Simulation summary

Formula, Method, Remark, "d(ad–Cu), shortest, most stable site [angstrom]", "Adsorption height at the most stable site, measured from the clean surface's topmost atom [angstrom]", net atomic charge from Bader analysis at the most stable site [e], Magnitude of the adatom's Hirshfeld magnetic moment (spin only) at the lowest-energy site [μB]
a single Ta adatom on Cu(100), r2SCAN+rVV10, functionals disagree on its spin, 2.45, 1.65, 0.67, 1.28